rock-salt KBr (space group Fm-3m), -1.5% uniaxial strain along [111] | PBEsol | lattice parameter a 6.547 Å | D_calc 2.817 g/cm³ | mean nearest-neighbour (NN) spacing 3.274 Å | minimum first-shell distance around Br 3.274 Å | longest center-to-vertex distance in the Br coordination polyhedron 3.274 Å | average Poisson strain 0.540 % [expt.: unstrained KBr (rock salt, Fm-3m): a = 6.59 Å (single crystal, X-ray diffraction); unstrained KBr (rocksalt, Fm-3m): density = 2.75 g/cm³]
SrSbVO5 (space group P-1), -2% biaxial strain in the (100) plane | HSE06 | volume per atom 16 Å3/atom